First-principles data

TiNb7 (I4/mmm) was studied in DFT-r2SCAN, where its N(E) within ~0.2 eV of E_F equals 1.562 states/eV per atom.